Task: estimate the transition-state theory on rev-vdW-DF2//r²SCAN+rVV10 result for the reaction Si2H5* + H* → SiH2* + SiH4(g) (elimination from an adsorbed fragment; the group's SiH3 leaves with the other site's H, and its Si atom bonds to that site) at the two atoms of one dimer (Ge-Si2H5 and Ge-H) on otherwise H-saturated Ge(001)(2×1) (A = 2.56 nm² per surface cell) (remark: not checked against measurements; a lower path may exist; a spin crossing wasn't calculated).
Answer: log10 of the rate constant of crossing the barrier in s⁻¹ (300 °C) -3.4, log10 of the rate constant of crossing the barrier in s⁻¹ (400 °C) -0.8 and log10 of the rate constant of crossing the barrier in s⁻¹ (500 °C) 1.2

Task: estimate the r²SCAN+rVV10 result for the band of the symmetric Ni-Cl stretch of Cl bonded to three Ni (mixed with the motion of the slab's own bonds; one mode per cell) at the reacting site after the step MoO2Cl2 → MoO2Cl* + Cl* on clean (111) surface of nickel (in-plane cell area of 0.8 nm²) (remark: not checked against measurements; the product may have lower forms).
Answer: infrared intensity (per cell, field normal to the surface) 1.0 km/mol

Task: estimate the rev-vdW-DF2 result for an ordered monolayer of the phosphonic acid C18H39O3P (R-PO(OH)2 → RPO3H* + H*, R = octadecyl, H* on a surface anion) on pristine α-Al2O3(1-102) (2.74 × 10¹⁴ molecules/cm², 2 per cell) (remark: this kind of calculation missed its lab check; protons moved, so the layer isn't quite the equation's product).
Answer: monolayer thickness (from the uncoated surface's top atom to the molecules', not counting H) 14.2 Å

Task: estimate the RPBE result for the W adatom on the Si-terminated (101) surface of C11b WSi2 (bulk-truncated surface, most stable termination) (remark: the same calculation in r2SCAN missed its lab check on pure metals' adatoms; a lower path may exist; uses lower magnetic states in which it wasn't relaxed; this ideal face wouldn't be stable in equilibrium; may not be converged with the cell's size).
Answer: activation energy of diffusion, formation plus migration (across [010], stoichiometric crystal at 300 °C) 3.96 eV

Q: What does rev-vdW-DF2 give for an ordered monolayer of the phosphonic acid C12H27O3P (R-PO(OH)2 → RPO3* + H2, R = dodecyl) on (111) face of bare iridium (4.49 × 10¹⁴ molecules/cm², 2 per cell)?
A: The number of gauche bonds in the tails is 0 per cell, the mean number of bonds to the surface is 3 per molecule and the mean bond length from the molecule's O to the surface's Ir is 2.06 Å.

Q: What does HSE06 hybrid DFT give for a regular Si-O bond near the interface of amorphous La2O3 on amorphous SiO2 (2.7 Å into the amorphous SiO2 from interface 1, total charge 0, reaction: Si-O + HCl → Si-Cl + H-O) (remark: one path at one site in one model; may include a change elsewhere in the stack; not checked against measurements)?
A: The energy of the initial state relative to the neutral site alone and HCl in the gas is -0.02 eV, the energy of the transition state relative to the neutral site alone and HCl in the gas is 3.00 eV and the energy of the final state relative to the neutral site alone and HCl in the gas is -0.63 eV.

Q: What does HSE06-D3(BJ)//r²SCAN+rVV10 give for the etch step (*F)(*SbH)GaF2 → the surface without it + GaF3(g) (GaF3 leaving; once the site has reacted with 3 HF) on clean GaSb(110) surface (surface area of 1.58 nm² per cell) (remark: not checked against measurements)?
A: The reaction energy (to the separated products) is 1.68 eV.

Q: What does r²SCAN+rVV10 give for one Si atom on free-standing monolayer 1H-WSe2 with two Se vacancies, one in each face and as close as they can be (remark: barely checked against measurements)?
A: The binding energy (at its deepest site, against the free atom, positive if bound) is 4.21 eV and the energy relative to an adatom on the pristine sheet (at its deepest site) is -3.00 eV.

Q: What does optB88-vdW//rev-vdW-DF2 give for the reaction Al(Me-amd)(CH3)* → Al(Me-amd)* + CH3* on Al/Cu-terminated θ-CuAl2(101) (Me-amd: N,N'-dimethylacetamidinate) (remark: this method puts whole depositions too far uphill)?
A: The reaction energy (each species adsorbed separately) is 0.28 eV.

Task: estimate the DFT (PBEsol) result for HfO2 with the monoclinic P21/c structure and dual cation substitution by Sc (12.5%) and W (6.25%) (fully relaxed, single Hf26Sc4W2O64 SQS).
Answer: mean static permittivity (at fixed strain) 19.5, lowest principal static permittivity (at fixed strain) 15.8, middle principal static permittivity (at fixed strain) 20.2 and highest principal static permittivity (at fixed strain) 22.5

Task: estimate the DD-PBE0 on HSE06 geometries result for the C-O pair (CN–ON) in AlN (aluminum nitride) (charge -1, spin 1/2, about Cs symmetry, nucleus: C with 4 Al at 1.89 to 1.90 Å, part of the defect, 3.57 Å from the atom with the most spin) (remark: this charge is never the stable one).
Answer: net spin on the atom (in its Voronoi cell) 0.004 electrons

Task: estimate the LAK on r²SCAN geometries result for an In atom (bonded to 5 O; to 6 O without the defect; 2.26 Å from the defect) at an O vacancy (charge 0; the missing O was bonded to 3 In and 1 Ga; nearest metals In at 1.9 Å, In at 2.1 Å, In at 2.3 Å, Ga at 2.9 Å and Zn at 3.3 Å) in amorphous InGaZnO_x (In/Ga/Zn molar ratio 3/1/2) (remark: such values missed their lab check, which had only other elements; a learned potential made the glass).
Answer: quadrupole coupling C_Q of ¹¹⁵In -168 MHz